DD-PBE0 on HSE06 geometries run on α-GaN, pair made of B substituting for Ga and a Ga self-interstitial, charge 0, spin 1/2, about Cs symmetry, nucleus: Ga with 4 N at 1.97 to 2.01 Å, 2.5 Å from the atom with the most spin finished: ⁶⁹Ga quadrupole coupling constant = 11.7 MHz, Voronoi spin population of the atom = 0.013 electrons
r²SCAN on HSE06 geometries run on monoclinic Ga2O3, As substituting for Ga, charge +1, spin 1/2, on the Ga site with 4 O at a mean 1.84 Å, about Cs symmetry, nucleus: Ga with 6 O at 1.93 to 2.07 Å, 3.35 Å from the atom with the most spin, mean of 2 alike (remark: this charge is never the stable one) finished: ⁶⁹Ga quadrupole coupling constant = 10.7 MHz, Voronoi spin population of the atom = 0.004 electrons